| Formula | Symmetry | System | Functional | Result |
|---|---|---|---|---|
| tetragonal NiRh2Lu | No. 123 | at the lattice parameters of LuPt2Ni | r²SCAN | electronic density of states near the Fermi level (within about 0.2 eV) 0.979 states/eV per atom; Fermi-surface average of vF 3.424 10⁵ m/s; spin polarisation near the Fermi level -15.77 %; largest atomic spin magnetic moment 0.715 μB |
| tetragonal WOBr4 (tungsten tetrabromide oxide) | No. 79 | - | r²SCAN+rVV10 | volume 26.2 A^3/atom |